Q: What does PBEsol give for ruthenium replacing cobalt (RuCo) in Co2FeAl in Fm-3m (x_Ru = 25%)?
A: The density of states within about 0.4 eV of the Fermi energy is 0.487 states/eV per atom, the DOS spin polarization near E_F is 11.41 %, the total spin magnetic moment of the cell is 9.039 μ_B and the largest single-site spin moment (m_max) is 2.768 μ_B.

Q: What does vdW-DF3-opt1 give for a neutral aluminum-on-palladium antisite (AlPd) in BaPd2Al9 in P6/mmm (24-atom host supercell)?
A: The density of states within about 0.4 eV of the Fermi energy is 0.411 states/eV per atom.

Q: What does HSE06 give for a neutral zinc vacancy defect (VZn) in RhCoZnAl in F-43m (32-atom host supercell)?
A: The density of states within about 0.4 eV of the Fermi energy is 0.337 states/eV per atom.

Task: estimate the PBEsol result for MoSiC2 in R3m (remark: doubtful: the average over energy may be far from the value at the Fermi level itself, and can even change the other way).
Answer: density of states within about 0.4 eV of the Fermi energy 0.482 states/eV per atom

Task: estimate the HSE06 result for Sr2ZnGeN in P-1.
Answer: density of states within about 0.4 eV of the Fermi energy 0.413 states/eV per atom

Task: estimate the r2SCAN+SOC result for a neutral Sn-on-Ge antisite in GeSi2C2Sn in P63mc (36-atom cell).
Answer: density of states within about 0.4 eV of the Fermi energy 0.142 states/eV per atom

Task: estimate the vdW-DF-cx result for V4AlSe8 in F-43m.
Answer: density of states within about 0.4 eV of the Fermi energy 0.385 states/eV per atom, DOS spin polarization near E_F -22.43 % and largest single-site spin moment (m_max) 1.379 μ_B

Task: estimate the r2SCAN result for LaPdGa5 in P4/mmm.
Answer: density of states within about 0.4 eV of the Fermi energy 0.393 states/eV per atom

Q: What does MS1 give for Sr2PtCd3Ga4 in P-4m2?
A: The density of states within about 0.4 eV of the Fermi energy is 0.409 states/eV per atom.

Q: What does MS-PBEl give for TaS2 in C2/m?
A: The density of states within about 0.4 eV of the Fermi energy is 0.465 states/eV per atom.

Q: What does r2SCAN give for Co3Al4 in R3m?
A: The density of states within about 0.4 eV of the Fermi energy is 0.575 states/eV per atom, the DOS spin polarization near E_F is -41.66 % and the largest single-site spin moment (m_max) is 1.731 μ_B.

Task: estimate the HISS result for phosphorus replacing selenium (PSe) in Ta3ReS6Se2 in Cm (on 1 of 4 sublattice sites).
Answer: density of states within about 0.4 eV of the Fermi energy 0.216 states/eV per atom